slab model of the orthorhombic Pca21 HfO2 (100) surface (free-standing, 6 cation layers), polar axis c, with 1 × (3 O replaced by 2 N) on each face per 25 Å² cell; one-shot HSE06 on r2SCAN+rVV10 orbitals and geometries (remark: not checked against measurements); surface energy γ (mean of both faces, relative to the crystal and free NH3 and H2O at 0 K) 5.1 J/m²; energy above the monoclinic bulk (space group P21/c), with NH3 and H2O referenced to the free molecules at 0 K 1422.1 meV per cation; E_rel of the parent crystal (reference: bulk monoclinic P21/c) 71.9 meV per cation; oxygen-to-nitrogen exchange reaction energy of the bare film with NH3, evolving H2O, per 3 O replaced by 2 N (negative when favoured) 5.687 eV; ΔIP vs. bare film (bulk VBM reference, mean of both surfaces) -0.19 eV
a free-standing (001) film of 6 cation layers cut from monoclinic (P21/c) Hf0.5Zr0.5O2, Hf and Zr in alternate planes, bare; r2SCAN+rVV10 (remark: not checked against measurements); surface energy γ (mean of both faces) 1.9 J/m²; relative energy with the bulk monoclinic (P21/c) phase set to zero 532.9 meV per cation; E_rel of the parent crystal (reference: bulk monoclinic P21/c) 0.4 meV per cation; absolute difference in E_vac between the top and bottom surfaces 0.10 eV
a free-standing (011) film of 8 cation layers cut from antipolar orthorhombic (Pbca) ZrO2, indexed on a 10.1 × 5.3 × 5.1 Å cell, bare; LDA on r2SCAN+rVV10 geometries (remark: not checked against measurements); surface energy γ (mean of both faces) 1.9 J/m²; relative energy with the bulk monoclinic (P21/c) phase set to zero 569.7 meV per cation; E_rel of the parent crystal (reference: bulk monoclinic P21/c) 26.4 meV per cation; absolute difference in E_vac between the top and bottom surfaces 0.01 eV